Computed values

1. trigonal SrCrF6 (P312), constrained to the SrMoF6 lattice: PBEsol+U magnetic moment 0.25 μB per atom
2. rhombohedral CuPtF6 (R-3): vdW-DF-cx magnetic moment 0.13 μB per atom
3. cubic VFeCoAl (F-43m): PBEsol magnetic moment 0.23 μB per atom
4. cubic MnPb (P213): r²SCAN magnetic moment 1.98 μB per atom